Calculated properties

the (201) CoMn₃N₄ surface [C2/m] was studied in DFT (r2SCAN), where its surface energy σ equals 1.3 J m⁻². Within DFT (r2SCAN), the (201) SnBrF surface [P2₁/c] is found to have a surface energy σ of 0.1 J m⁻². the (131) Ta₃W₄B₂ surface [Cmmm] was studied in DFT (r2SCAN), where its surface energy σ equals 3.5 J m⁻². the (101̄2) TaMo₄N₃ surface [P6̄m2] was studied in DFT (r2SCAN), where its surface energy σ equals 3.0 J m⁻². the (110) Ag₂Au surface [Immm] was studied in DFT (r2SCAN), where its surface energy σ equals 0.9 J m⁻². Within r2SCAN+rVV10, the (101̄0) Ga₄Al₂Sb₅As surface [P3m1] is found to have a surface energy σ of 0.6 J m⁻². the (210) TlGdTi₂O₆ surface [Pmn2₁] was studied in DFT (r2SCAN), where its surface energy σ equals 0.5 J m⁻². the (331) CaCu₆O₈ surface [Fm3̄m] was studied in DFT (r2SCAN), where its surface energy σ equals 0.8 J m⁻².